Simulation summary

third intermediate in the aqueous cleavage of the Si-N bond of Si(NH2)2F-NHSiH3 (a cluster model of silicon nitride) by H2O2 (keeping its O-O bond), 3 further explicit waters, etchant at 1 mol/L, associative path; at this point: adduct / B3LYP-D4/C-PCM / Si–N(leaving group) distance 1.744 Å / d(Si–O) of the new bond 1.687 Å / ∠(new ligand–central atom–leaving group) 118 deg